DFT results

Within r2SCAN+rVV10, CuSiS3 (space group C2/m) (remark: without LO-TO splitting) is found to have a top zone-centre optical mode of 582 cm⁻¹.

Ba₂FeInO₆ (space group Fm3̄m) was studied in DFT-HSE06 (remark: not the ground state), where its magnetization M equals 0.3 μB/atom.